Simulation summary

rhombohedral IrGaSi6 [R-3]; DFT (r2SCAN); shear modulus: 101 GPa; Young's modulus E: 243 GPa
monoclinic Li2MgTa2Nb2O8 [P2/m]; DFT (r2SCAN); shear modulus: 120 GPa; Young's modulus E: 293 GPa
Sr2HgGe [Fm-3m]; DFT (r2SCAN); shear modulus: 28 GPa; Young's modulus E: 66 GPa
cubic Cs2InHfV3O12 [P2_13]; r²SCAN+U; shear modulus: 39 GPa; Young's modulus E: 97 GPa
monoclinic Ag2HgGeTe3S [Cm]; r²SCAN+rVV10; shear modulus: 12 GPa; Young's modulus E: 32 GPa
MoRe3Os4 [P-6m2]; DFT (r2SCAN); shear modulus: 226 GPa; Young's modulus E: 570 GPa
monoclinic NaGdTiMoO6 [P2_1]; r²SCAN+U; shear modulus: 49 GPa; Young's modulus E: 135 GPa
cubic lithium bismuthide [Fm-3m]; r²SCAN+rVV10; shear modulus: 25 GPa; Young's modulus E: 58 GPa
Cs2NiInO4 [Cmc21]; r²SCAN+U; shear modulus: 11 GPa; Young's modulus E: 30 GPa
Tl2SnTe5 [I4/mcm]; r²SCAN+rVV10; shear modulus: 14 GPa; Young's modulus E: 35 GPa
cubic (NO)(AsF6) (nitrosonium hexafluoroarsenate) [I2_13]; r²SCAN+rVV10; shear modulus: 12 GPa; Young's modulus E: 31 GPa
K3CuO2 [P41212]; r²SCAN+U; shear modulus: 13 GPa; Young's modulus E: 34 GPa
tetragonal ErScZr2Ru4 [P4/mmm]; DFT (r2SCAN); shear modulus: 78 GPa; Young's modulus E: 202 GPa
Nb4CN3 [P3m1]; DFT (PBEsol); shear modulus: 153 GPa; Young's modulus E: 398 GPa
rhombohedral MgVS2 [R-3m]; r²SCAN+rVV10; shear modulus: 60 GPa; Young's modulus E: 147 GPa
ζ-dimanganese nitride [Pbcn]; DFT (r2SCAN); shear modulus: 86 GPa; Young's modulus E: 205 GPa